Calculated properties

* uncoated wurtzite-phase ZnO (101̄0), ordered monolayer of the phosphonic acid C6H6F9O3P (R-PO(OH)2 → RPO3H* + H*, R = 1H,1H,2H,2H-perfluorohexyl, H* on a surface anion), packing density 1.99 molecules/nm², 1 per supercell: rev-vdW-DF2 (remark: not checked against measurements) reaction energy per molecule (from the uncoated surface and the gas, negative if favourable) -3.67 eV, reaction energy per area (from the uncoated surface and the gas, negative if favourable) -7.3 eV/nm²
* the reaction SiCl2CH2CHCH2* → CH2CHCH2* + SiCl2* on Ni/Si-terminated NiSi(010) (axes b < a < c): harmonic transition-state theory on RPBE//rev-vdW-DF2 (remark: the saddle has no imaginary mode on a rigid slab) log10 of the forward rate constant in s⁻¹ (200 °C) 0.2, log10 of the forward rate constant in s⁻¹ (300 °C) 2.3, log10 of the forward rate constant in s⁻¹ (400 °C) 3.9, log10 of the backward rate constant in s⁻¹ (300 °C, per site at unit coverages) 2.5
* amorphous In-Ga oxide (In:Ga = 1:1), Ga atom (bonded to 4 O at 1.82 to 2.01 Å), defect-free, quenched sample 7: r²SCAN with semicore states (remark: such values missed their lab check; a learned potential made the glass) quadrupole coupling C_Q of ⁷¹Ga 25.8 MHz
* [CoI₂(H₂O)₄] (solvent: water), geometry: octahedral, multiplicity: 4: B3LYP-D4/C-PCM with no outer waters shortest bond length from Co to I 2.796 Å, longest bond length from Co to I 2.859 Å, shortest bond length from Co to water 2.127 Å, longest bond length from Co to water 2.146 Å